Computed values

orthorhombic Ti₃Mo (space group Amm2) | PBEsol | Poisson's ratio νH in the Hill approximation 0.368 | longitudinal sound velocity vl (polycrystalline) 5.601 km s⁻¹ | speed of sound (shear waves, polycrystal) 2.560 km s⁻¹ | Debye characteristic temperature from elastic data 340.0 K [observed: Ti0.75Mo0.25 (alloy, bcc (β), Im-3m): Debye temperature = 320 K (calorimetric, low-temperature specific heat)]
β-SrBr₂ (space group Fm3̄m) | r²SCAN | Poisson's ratio νH in the Hill approximation 0.338 | longitudinal sound velocity vl (polycrystalline) 3.372 km s⁻¹ | speed of sound (shear waves, polycrystal) 1.668 km s⁻¹ | Debye characteristic temperature from elastic data 172.3 K
rhombohedral CrPdFeNi₃ (space group R3m) | PBEsol (remark: not the ground state) | Poisson's ratio νH in the Hill approximation 0.302 | longitudinal sound velocity vl (polycrystalline) 5.642 km s⁻¹ | speed of sound (shear waves, polycrystal) 3.006 km s⁻¹ | Debye characteristic temperature from elastic data 438.2 K
rock-salt HfC | r²SCAN | Poisson's ratio νH in the Hill approximation 0.188 | longitudinal sound velocity vl (polycrystalline) 6.390 km s⁻¹ | speed of sound (shear waves, polycrystal) 3.960 km s⁻¹ | Debye characteristic temperature from elastic data 561.0 K [observed: Poisson's ratio = 0.166 (ceramic), Debye temperature = 549 K (calorimetric, per gram-atom basis, average or preferred value, low-temperature heat capacity)]
Mg2GeS4 (space group Fd-3m) | PBEsol | Poisson's ratio νH in the Hill approximation 0.291 | longitudinal sound velocity vl (polycrystalline) 6.358 km s⁻¹ | speed of sound (shear waves, polycrystal) 3.452 km s⁻¹ | Debye characteristic temperature from elastic data 427.0 K
BNbO4 (space group F-43m) | SOGGA11 | Poisson's ratio νH in the Hill approximation 0.376 | longitudinal sound velocity vl (polycrystalline) 8.492 km s⁻¹ | speed of sound (shear waves, polycrystal) 3.788 km s⁻¹ | Debye characteristic temperature from elastic data 482.5 K
cubic LiHfCu₄ (space group F4̄3m) | HSE06 | Poisson's ratio νH in the Hill approximation 0.299 | longitudinal sound velocity vl (polycrystalline) 4.510 km s⁻¹ | speed of sound (shear waves, polycrystal) 2.416 km s⁻¹ | Debye characteristic temperature from elastic data 333.1 K
cubic Cu₃PSe₄ (space group P4̄3m) | LDA | Poisson's ratio νH in the Hill approximation 0.361 | longitudinal sound velocity vl (polycrystalline) 4.481 km s⁻¹ | speed of sound (shear waves, polycrystal) 2.089 km s⁻¹ | Debye characteristic temperature from elastic data 259.6 K
cubic Ba₂RhTaO₆ (space group Fm3̄m) | r²SCAN | Poisson's ratio νH in the Hill approximation 0.260 | longitudinal sound velocity vl (polycrystalline) 6.199 km s⁻¹ | speed of sound (shear waves, polycrystal) 3.529 km s⁻¹ | Debye characteristic temperature from elastic data 492.6 K
YZrIn4 (space group F-43m) | PBEsol | Poisson's ratio νH in the Hill approximation 0.258 | longitudinal sound velocity vl (polycrystalline) 4.306 km s⁻¹ | speed of sound (shear waves, polycrystal) 2.460 km s⁻¹ | Debye characteristic temperature from elastic data 286.6 K
LiMgPdSn-type TiFeCoAl | r²SCAN | Poisson's ratio νH in the Hill approximation 0.210 | longitudinal sound velocity vl (polycrystalline) 7.845 km s⁻¹ | speed of sound (shear waves, polycrystal) 4.751 km s⁻¹ | Debye characteristic temperature from elastic data 683.8 K
K2SiCl6 (space group Fm-3m) | N12 | Poisson's ratio νH in the Hill approximation 0.278 | longitudinal sound velocity vl (polycrystalline) 3.111 km s⁻¹ | speed of sound (shear waves, polycrystal) 1.726 km s⁻¹ | Debye characteristic temperature from elastic data 194.5 K
cubic Pb₆SiO₈ (space group F4̄3m) | MACE-MPA-0+D3(BJ) (machine-learned potential) | Poisson's ratio νH in the Hill approximation 0.276 | longitudinal sound velocity vl (polycrystalline) 2.823 km s⁻¹ | speed of sound (shear waves, polycrystal) 1.571 km s⁻¹ | Debye characteristic temperature from elastic data 191.5 K
LiMoOsIn (space group F-43m) | PBEsol | Poisson's ratio νH in the Hill approximation 0.355 | longitudinal sound velocity vl (polycrystalline) 4.858 km s⁻¹ | speed of sound (shear waves, polycrystal) 2.305 km s⁻¹ | Debye characteristic temperature from elastic data 313.2 K
HfZrNi2 (space group Amm2) | PBEsol | Poisson's ratio νH in the Hill approximation 0.387 | longitudinal sound velocity vl (polycrystalline) 4.561 km s⁻¹ | speed of sound (shear waves, polycrystal) 1.960 km s⁻¹ | Debye characteristic temperature from elastic data 262.0 K
cubic Hf₃ZrN (space group Pm3̄m) | LDA | Poisson's ratio νH in the Hill approximation 0.271 | longitudinal sound velocity vl (polycrystalline) 4.840 km s⁻¹ | speed of sound (shear waves, polycrystal) 2.714 km s⁻¹ | Debye characteristic temperature from elastic data 347.8 K